Calculated properties

When Ga1 Sb1 Se1 (space group P3m1, #156) is calculated with r²SCAN+rVV10, the density is 5.22 g/cm³, the energy above competing phases is 63 meV/atom and the cohesive energy is 3.23 eV/atom.